Simulation summary

HISS predicts that Zr6C5O (space group C2/m) has a calculated energy gap of 0.00 eV. PBEsol+DMFT predicts that a selenium substitutional on nitrogen (SeN) in CrMo2CN2 (space group P-6m2) (1/8 substitution) has a maximum dynamically screened moment of a d shell in the paramagnetic state of 3.821 μB and a largest equal-time local magnetic moment of any d shell of 3.998 μB. r²SCAN+rVV10 gives the (100) surface of BaLaSi2 (space group Cmcm) (4.6 Å film) a work function of 2.90 eV. r2SCAN gives a copper substitutional on zinc (CuZn) in Ru-Zn compound RuZn6 (space group Fm-3m) (1/24 substitution) a substitution energy E_sub of -0.02 eV. r2SCAN gives an yttrium substitutional on tellurium (YTe) in alpha-TeO2 (space group P4_12_12) (1/8 substitution) a length of lattice vector a of 4.943 angstrom, a lattice constant c of 7.393 angstrom and an average distance from the dopant site to its 4 nearest neighbors of 2.248 angstrom. AM05 gives a rhenium substitutional on indium (ReIn) in orthorhombic LaInO3 (25% Re-doped) a total spin moment per cell of 2 μB and a maximum spin magnetic moment on a single atom of 1.552 μB. r2SCAN gives a rhenium substitutional on iridium (ReIr) in Mo-Ir compound Mo3Ir (space group Pm-3n) (1/8 substitution) a substitution energy E_sub of 0.25 eV. SevenNet-0 (machine-learned potential) predicts that the neutral tin vacancy (VSn) in lead tin sulfide PbSnS2 (space group P-1) (32-atom cell, μi = μi(pure element)) has a formation energy E_f of 0.39 eV.